First-principles data

r²SCAN-D4//PBE0-D3(BJ) predicts that the gas-phase reaction SiMe3(NMe2) + H2O → SiMe3(OH) + HNMe2 (remark: not checked against measurements; the barrier from the reactants' complex may be much higher) has an activation enthalpy at 298 K (one step, from separated reactants) of 70.0 kJ/mol.

HSE06 on r²SCAN geometries predicts that a Ga atom (bonded to 5 O; to 4 O without the defect; 3.93 Å from the defect) at interstitial H (charge -1; as a hydroxyl; nearest metals Zn at 2.2 Å, Ga at 2.4 Å, Ga at 2.6 Å, In at 2.7 Å and Ga at 3.1 Å) in amorphous InGaZnO4 (remark: such values missed their lab check; a learned potential made the glass; the structure isn't a minimum in HSE06; metals trap two of the electrons, and in HSE06 such forms are almost never as stable as charge +1; includes a lasting rearrangement of the glass) has a quadrupole coupling C_Q of ⁷¹Ga of -12.3 MHz.

scalar-relativistic r²SCAN gives a neutral Zn atom interacting with a neutral Ta atom in vacuum (minimum-energy electronic state among those found) a highest occupied orbital energy (2.4 Å apart) of -3.73 eV and a highest occupied orbital energy (2.6 Å apart) of -3.66 eV.

PBEsol ΔSCF on r²SCAN+rVV10 geometries gives an F atom (bonded to Si of the surface; accepting an H bond from N) of reacted F2 (split into FH2N (with NH2 from the slab, with no bond to the surface) and F (on Si)) on (0001) face of beta-Si3N4 bearing 6.0 NH2 and 6.0 NH species per square nanometre (adsorbed at an areal density of 0.67/nm²) (remark: its lab check passed, but had no case like this; other products may be lower) a core-level F 1s binding energy (from the vacuum level of the adsorbate-free surface, calibrated to one measured line) of 689.86 eV.